Simulation summary

* orthorhombic Ga3PAs2 in Imm2: PBE enthalpy of formation -0.37 eV per atom
* Sn3Ge3Si2 in Pmm2: PET-OMat-S (machine-learned potential) enthalpy of formation 0.11 eV per atom
* tetragonal NbHfN2 in P4/mmm: PW91 (remark: doubtful: it includes the strain energy of another functional's geometry) enthalpy of formation -1.57 eV per atom
* tetragonal In5P3Bi2 in I-4m2: PBE enthalpy of formation -0.07 eV per atom
* trigonal TiGe3C4 in P3m1: PET-OMat-S (machine-learned potential) enthalpy of formation 0.27 eV per atom
* rock-salt SiC in Fm-3m: PBEsol (remark: doubtful: it includes the strain energy of another functional's geometry) enthalpy of formation 0.38 eV per atom; vs lab value: SiC (phase not stated): formation enthalpy = -65.3 kJ/mol (298 K)
* SnHgSeTe in R3m: rVV10 enthalpy of formation -0.20 eV per atom
* monoclinic Al2InSc2N5 in C2/m: r2SCAN enthalpy of formation -1.35 eV per atom